First-principles data

Compound, Symmetry, Case, Method, "Closest silver–silicon distance, charge state +1 [Å]", Magnitude of the Ag displacement from its lattice site for defect charge +1 [Å], "Closest silver–silicon distance, charge state 0 [Å]", Magnitude of the Ag displacement from its lattice site for defect charge 0 [Å], "Closest silver–silicon distance, charge state -1 [Å]", Magnitude of the Ag displacement from its lattice site for defect charge -1 [Å]
ordered Ge0.25Si0.75, No. 115, "Ag dopant on a Ge site (AgGe), alloy with an ordered atomic arrangement", DFT-HSE06, 2.47, 0.04, 2.44, 0.01, 2.41, 0.06
zinc-blende Ge0.5Si0.5, -, Ag dopant on a Ge site (AgGe), DFT-HSE06, 2.41, 0.17, 2.39, 0.09, 2.37, 0.05